Computed values

r2SCAN on r2SCAN+rVV10 geometries predicts that one triplet O2 molecule in standard-density a-SiO₂ network prepared by the bond-switch technique (at the bottleneck of one simulation cell, in a ring of 7 Si and 7 O, centered 2.46 Å from the nearest atom of the unperturbed glass, shortest O–O contact 2.52 Å) (remark: the same calculation in r2SCAN+rVV10 missed its lab check on average over such films; the glass is a bond-switching model; the search can miss sites where the gas takes an electron or reacts) has a barrier to permeation (highest point of the easiest path through the glass, relative to the free gas) of 0.66 eV.

r2SCAN on r2SCAN+rVV10 geometries gives one HCl molecule in a-SiOCN containing 11 at.% H (Si₄₀O₄₀N₁₈C₁₀H₁₄ cell) (at one cell's bottleneck, in a ring of 8 Si, 1 C, 2 N and 5 O atoms, centred 2.19 Å from the nearest atom of the undisturbed glass, closest contact H to H 2.09 Å) (remark: not checked against measurements; the glass is a bond-switching model; for the intact gas, which may also react with the glass) a barrier to permeation (highest point of the easiest path through the glass, relative to the free gas) of 0.74 eV and a barrier to diffusion (highest point of the easiest path through the glass, relative to the lowest site) of 0.98 eV.

rev-vdW-DF2 on r2SCAN+rVV10 geometries predicts that one CO2 molecule in porous OSG (SiCOH) with CH3/Si = 2/3 (Si₂₇C₁₈O₄₅H₅₄ cell) (at one supercell's bottleneck, with a closest C–H contact of 2.75 Å and its centre 2.64 Å from the nearest atom of the empty host) (remark: not checked against measurements; the glass is a bond-switching model; one of the path's saddles is unconfirmed, so the barrier may be too low; a lower path may be missing) has a barrier to permeation (highest point of the easiest path through the glass, relative to the free gas) of -0.16 eV and a barrier to diffusion (highest point of the easiest path through the glass, relative to the lowest site) of 0.16 eV.

r2SCAN+rVV10 gives one CO2 molecule in hydrogenated amorphous silicon carbonitride (SiCN:H) with 39% H (modelled as Si36N22C28H54) (at one cell's bottleneck, in a ring of 12 Si, 5 C and 7 N atoms, centred 1.79 Å from the nearest atom of the undisturbed glass, closest contact O to H 1.99 Å) (remark: not checked against measurements; the glass is a bond-switching model; for the intact gas, which may also react with the glass) a barrier to permeation (highest point of the easiest path through the glass, relative to the free gas) of 1.14 eV, a barrier to diffusion (highest point of the easiest path through the glass, relative to the lowest site) of 1.70 eV and a zero-point correction to the barrier to permeation of 0.04 eV.

r2SCAN on r2SCAN+rVV10 geometries predicts that one triplet O2 molecule in fluorosilicate glass (SiOF) with 7% F (modelled as Si36F8O68) (at one cell's bottleneck, in a ring of 7 Si and 7 O atoms, centred 2.06 Å from the nearest atom of the undisturbed glass, closest contact O to O 2.57 Å) (remark: not checked against measurements; the glass is a bond-switching model; the search can miss sites where the gas takes an electron or reacts) has a barrier to permeation (highest point of the easiest path through the glass, relative to the free gas) of 0.59 eV and a barrier to diffusion (highest point of the easiest path through the glass, relative to the lowest site) of 0.71 eV.

r2SCAN on r2SCAN+rVV10 geometries predicts that one Kr atom in P-doped silica glass (PSG, atomic P/Si = 1/8, Si₃₂P₄O₇₄ supercell) (bottleneck geometry for a single cell: centre to nearest atom of the empty glass 2.29 Å, ring composition 9 Si, 1 P and 10 O, shortest guest–glass separation Kr···O 2.78 Å) (remark: not checked against measurements; the glass is a bond-switching model) has a barrier to permeation (highest point of the easiest path through the glass, relative to the free gas) of 1.82 eV and a barrier to diffusion (highest point of the easiest path through the glass, relative to the lowest site) of 1.52 eV.

r2SCAN+rVV10 gives one NH3 molecule in amorphous SiC:H with a hydrogen content of 42 at.% (simulation cell Si₄₀C₄₄H₆₀) (closest guest–host pair H···H at 1.65 Å, in one cell's bottleneck centred 1.63 Å from the nearest atom of the glass without the guest) (remark: not checked against measurements; the glass is a bond-switching model; a lower path may be missing) a barrier to permeation (highest point of the easiest path through the glass, relative to the free gas) of 0.82 eV, a barrier to diffusion (highest point of the easiest path through the glass, relative to the lowest site) of 1.19 eV and a zero-point correction to the barrier to permeation of 0.09 eV.

PBE0-D3(BJ) on r2SCAN+rVV10 geometries predicts that one He atom in Si₄O₅N₂ (amorphous) (remark: not checked against measurements; a learned potential made the glass) has a barrier to permeation (highest point of the easiest path through the glass, relative to the free gas, median over 5 cells) of 0.38 eV and a barrier to diffusion (highest point of the easiest path through the glass, relative to the lowest site, median over 5 cells) of 0.43 eV.

rev-vdW-DF2 on r2SCAN+rVV10 geometries gives one HF molecule in amorphous SiO₂ with one OH group per six Si atoms (Si₃₆O₇₅H₆ model) (bottleneck of one cell, ring = 11 Si + 11 O, d(bottleneck center–nearest atom) = 1.67 Å in the unperturbed host, guest–host d_min = 1.47 Å for H···O) (remark: not checked against measurements; the glass is a bond-switching model) a barrier to permeation (highest point of the easiest path through the glass, relative to the free gas) of 0.27 eV and a barrier to diffusion (highest point of the easiest path through the glass, relative to the lowest site) of 0.99 eV.

rev-vdW-DF2 on r2SCAN+rVV10 geometries gives one He atom in Si₂N₂O (amorphous) (bottleneck of a single cell, ring of 5 Si + 4 N + 1 O, center 2.1 Å from nearest unperturbed host atom, min. contact He–N 2.23 Å) (remark: not checked against measurements; a learned potential made the glass) a barrier to permeation (highest point of the easiest path through the glass, relative to the free gas) of 0.92 eV and a barrier to diffusion (highest point of the easiest path through the glass, relative to the lowest site) of 0.89 eV.

r2SCAN+rVV10 gives one He atom in amorphous Al3O3N (at one cell's bottleneck, in a ring of 5 Al, 1 N and 4 O atoms, centred 1.67 Å from the nearest atom of the undisturbed glass, closest contact He to O 1.93 Å) (remark: not checked against measurements; a learned potential made the glass) a barrier to permeation (highest point of the easiest path through the glass, relative to the free gas) of 1.93 eV, a barrier to diffusion (highest point of the easiest path through the glass, relative to the lowest site) of 1.59 eV and a zero-point correction to the barrier to permeation of 0.09 eV.

r2SCAN+rVV10 predicts that one He atom in HfSiO₄ (amorphous) (bottleneck geometry for a single cell: centre to nearest atom of the empty glass 2 Å, ring composition 4 Hf, 2 Si and 6 O, shortest guest–glass separation He···O 2.29 Å) (remark: not checked against measurements; a learned potential made the glass) has a barrier to permeation (highest point of the easiest path through the glass, relative to the free gas) of 0.29 eV, a barrier to diffusion (highest point of the easiest path through the glass, relative to the lowest site) of 0.34 eV and a zero-point correction to the barrier to permeation of 0.05 eV.